First-principles data

Ru(10-10) with 1.1 O per nm² on its terrace, etch step *RuO3 + *O → RuO4(g) (the Ru is an adatom, and takes O from the terrace), 0.92 nm² cell by RPBE//r2SCAN+rVV10 (remark: not checked against measurements; its electronic state is in doubt; r2SCAN+rVV10's magnetism here may be an artefact) → ΔE_r for forming the separated products 5.29 eV, ΔE_rxn (to adsorbed products) 0.11 eV, E_des of the gaseous product 5.18 eV
monoclinic ZrO2 in P21/c, Fe on Zr's site, charge -2, spin 2, about C1 symmetry, nucleus: O with 2 Zr at 1.99 to 2.07 Å and 1 Fe at 2.11 Å, 2.11 Å from the atom with the most spin by PBEsol on HSE06 geometries → isotropic ¹⁷O HFCC -10.5 MHz, ¹⁷O dipolar hyperfine coupling T (A∥ = a_iso + 2T) -1.65 MHz, ¹⁷O quadrupole coupling constant -1.29 MHz, site spin magnetisation (Voronoi-cell integration) 0.053 electrons
the reaction CH3CH2OH* → CH2CH2OH* + H* on Ir(111) precovered with 1.9 hfac per nm², 1.61 nm² cell, hfac: hexafluoroacetylacetonate by harmonic transition-state theory on rev-vdW-DF2 (remark: this method missed its lab check on clean surfaces' barriers) → 200 °C forward rate constant, log10(k/s⁻¹) 6.3, 300 °C forward rate constant, log10(k/s⁻¹) 7.4, 400 °C forward rate constant, log10(k/s⁻¹) 8.2, log₁₀(k_−1/s⁻¹), reverse step, per site with θ = 1 for each reacting adsorbate, T = 300 °C 8.0
carbon diffusion along the Σ=5 (001) twist boundary of face-centred cubic Cu by DFT (r2SCAN) (remark: this method missed its lab check) → interstitial C migration energy along [310] 0.70 eV
clean W(110), band of the N-H stretch of NH bonded to C and two W (one mode per cell) at the reacting site after the step aniline → NHPh* + H* (aniline dissociates at a bond to H), in-plane cell area of 1.1 nm² by rev-vdW-DF2 (remark: such values missed their lab check in r2SCAN+rVV10; the product may have lower forms) → harmonic normal-mode frequency 3315 cm⁻¹
N dangling bond bonded to two Si, close to the interface of Si3N4 on polar Al0.25Ga0.75N faces, 2.7 Å into the amorphous Si3N4 from interface 1, the metal face, (0001), of Al0.25Ga0.75N against Si3N4, total charge +1, reaction: among the atoms of N-H + H on an anion, a step that breaks Al-H, N-H and N-H and forms H-H and N-H by HISS (remark: one path at one site in one model; a more direct path may be much lower; not checked against measurements) → forward barrier height 2.65 eV, reverse barrier 2.56 eV
rearranged bare m-HfO2 (001), recoil ejection of Hf from the surface, kick 50° from the outward normal at a random open azimuth to the Hf atom, which has 5 Hf-O bonds to the surface and lies 0.92 Å below the highest atom, 1.06 nm² cell at 0 K, one trajectory after a recoil of 41.04 eV, the departing fragment being the kicked atoms with any ligands that hung on them, less any that have broken away by r2SCAN molecular dynamics (remark: may be off, as the trajectory didn't conserve energy well) → Δz of the departing fragment at 12.3 fs 0.52 Å, Δz of the departing fragment at 25.65 fs 1.06 Å, Δz of the departing fragment at 38.64 fs 1.53 Å, Δz of the departing fragment at 54.2 fs 2.03 Å, Δz of the departing fragment at 71 fs 2.51 Å, Δz of the departing fragment at 90.57 fs 3.01 Å
the reactant complex of the gas-phase protolysis Ga(C2H5)(NH2)2 + NH3 → Ga(NH2)3 + C2H6, singlet by PBE0-D3(BJ)//ωB97X-D3(BJ) (remark: not checked against measurements) → ΔH_298 with respect to the isolated reactants -57.6 kJ/mol